Computed values

clean Al(111) single-crystal surface, ordered monolayer of the amine C10H6F17N (R-NH2 → RNH2*, R = 1H,1H,2H,2H-perfluorodecyl), molecules packed at 3.63 per nm², 1 to a cell by optB88-vdW on rev-vdW-DF2 geometries (remark: not checked against measurements; noisy by about 0.05 eV) -> work function of the uncoated surface 4.23 eV